DFT results

Formula	System	Functional	Remark	Result
interstitial H near the a-SiO2/a-InGaZnO4 interface	1.9 Å inside a-InGaZnO4 from interface 2, coordinated by 1 O (q = +1) or 1 Zn (q = -1)	HISS	one site in one model; a metastable level in HSE06; the glass itself may hold the carrier; the H stays a proton, with its electrons on the stack's own atoms; the same calculation in HSE06 missed its lab check	trap energy E_T − E_V for the 0/-1 transition, with respect to the a-InGaZnO4 valence band 2.95 eV
an O vacancy with added NH near the interface of amorphous Al2O3 on amorphous InGaZnO4	2.4 Å into the amorphous InGaZnO4 from interface 1	DFT-r2SCAN	one site in one model; a metastable level in HSE06; the glass itself may hold the carrier; the same calculation in HSE06 missed its lab check	trap energy E_T − E_V for the +1/0 transition, with respect to the a-InGaZnO4 valence band 0.13 eV